Calculated properties

reaction HCl* → Cl* + H* on Ni/Si-terminated NiSi(111) precovered with 2.6 Si per nm², slab cell with a surface area of 1.16 nm² | harmonic transition-state theory on rev-vdW-DF2 (remark: this method missed its lab check on clean surfaces' barriers) | log10(k1/s⁻¹), forward step, T = 200 °C 10.8 | log10(k1/s⁻¹), forward step, T = 300 °C 10.9 | log10(k1/s⁻¹), forward step, T = 400 °C 11.0 | common logarithm of the rate constant of the back reaction in s⁻¹ per site, at 300 °C and unit coverages 0.8 | reactive sticking coefficient at 300 °C (log10) -1.1